Calculated properties

[a mean-field microkinetic model on rev-vdW-DF2 (worse than guessing on published processes)] thermal ALD Cu on Cu(111), pulse sequence [CuI]3 → HCOOH, doses: 10 Pa for 2 s then 100 Pa for 10 s, with 5 s purges (remark: this model missed its lab check; growth may be false or begin too cold, as the functionals may put it too far downhill; no growth of Cu): net growth per cycle (GPC) of Cu at 200 °C = 0.00 atoms/nm²